Computed values

[PBEsol] tetragonal Ag1 Al2 Cu5 [P4/mmm]: C33 = 159.2 GPa, C44 = 85.58 GPa, isotropic Poisson ratio (VRH) = 0.364, longitudinal wave velocity of the polycrystalline aggregate = 5.095 km s⁻¹, polycrystalline shear wave velocity = 2.356 km s⁻¹, Debye temperature from elastic constants = 338.5 K
[r²SCAN] orthorhombic Cu3 O4 Sr1 [Cmmm], -1% uniaxial strain along [010] (remark: without LO-TO splitting): top zone-centre optical mode = 613 cm^-1
[vdW-DF-cx] trigonal Mg3 S1 Te2 [P-3m1]: calculated band-gap energy = 0.5 eV
[LDA] Ca2N2F [C2/c]: density of states within about 0.2 eV of the Fermi energy = 0.290 states/eV per atom
[WC] rock-salt LiCl [Fm-3m] (remark: doubtful): mh* (harmonic average over directions) = 1.109 m0
[PBEsol+SOC] cubic Cu4 Ga1 Hf1 [F-43m]: density of states within about 0.2 eV of the Fermi energy = 0.580 states/eV per atom
[TM] cubic Cu1 Ta3 [Pm-3n], on the lattice of Ta3Au: density of states within about 0.2 eV of the Fermi energy = 1.496 states/eV per atom
[HSE06] tetragonal Al3 Ge3 Ni4 Pt2 [I4/mmm]: density of states within about 0.4 eV of the Fermi energy = 0.264 states/eV per atom